V_O–H pair near the SiO2/GaN heterointerface on the polar faces, interface 1 between GaN (Ga face, (0001)) and amorphous SiO2, 1.2 Å into the SiO2; TASK (remark: one site in one model; a metastable level in HSE06; includes a wider rearrangement of the stack; the same calculation in HSE06 missed its lab check); defect transition level (+1/0) above EV of GaN: 2.62 eV; defect transition level (0/-1) above EV of GaN: 1.99 eV